DFT results

I$_{3}$Pu [#63], 2D sheet, 1 layer thick by rVV10+U → largest spin moment on one atom 4.894 μB